| Compound | Space group | Case | Theory | Electron work function [eV] |
|---|---|---|---|---|
| Ti-Ni-Ga compound Ti$_{6}$Ni$_{5}$Ga | P$\bar{1}$ | (12$\bar{3}$) face | r2SCAN | 4.1 |